First-principles data

When monoclinic GaC4N2H4Cl3 (space group C2/c, No. 15) is calculated with r2SCAN+rVV10, the average electron effective mass is 4.70 mₑ.

We ran r2SCAN+rVV10 on monoclinic Al2BrITe2 (space group Cm, No. 8) and found that its average electron effective mass is 0.38 mₑ.

When tetragonal AuCsO (space group I4/mmm, No. 139) is calculated with r2SCAN+rVV10, the average electron effective mass is 0.32 mₑ.

When triclinic C4H14Br4N2Pb (space group P-1, No. 2) is calculated with r2SCAN+rVV10, the average electron effective mass is 0.51 mₑ.

When trigonal AgF6NiRb (space group P312, No. 149) is calculated with r2SCAN+U, the average electron effective mass is 12.00 mₑ.

We ran r2SCAN+rVV10 on BaGeS2 (space group Pmc21) and found that its average electron effective mass is 0.51 mₑ.

When monoclinic Pu2Rb2Se6U (space group C2/m, No. 12) is calculated with r2SCAN+rVV10, the average electron effective mass is 7.60 mₑ.

We ran r2SCAN+U on CaMoO3 (space group C2/c) and found that its average electron effective mass is 6.20 mₑ.

We ran r2SCAN+U on tetragonal KO4RaU (space group I4mm, No. 107) and found that its average electron effective mass is 2.80 mₑ.

When triclinic O9S2U (space group P-1, No. 2) is calculated with r2SCAN, the average electron effective mass is 38.00 mₑ.

We ran r2SCAN on tetragonal FGdS (space group P4/nmm, No. 129) and found that its average electron effective mass is 0.46 mₑ.

When KBrF6 (space group R-3m) is calculated with r2SCAN, the average electron effective mass is 4.50 mₑ.

We ran r2SCAN on Mn2HfS4 (space group P4122) and found that its average electron effective mass is 0.41 mₑ.

When K2AuU2Se6 (space group C2/m) is calculated with r2SCAN+rVV10, the average electron effective mass is 2.50 mₑ.

We ran r2SCAN+rVV10 on MgAsS2Br (space group C2/m) and found that its average electron effective mass is 0.46 mₑ.

When anticotunnite Na2S is calculated with r2SCAN, the average electron effective mass is 0.29 mₑ.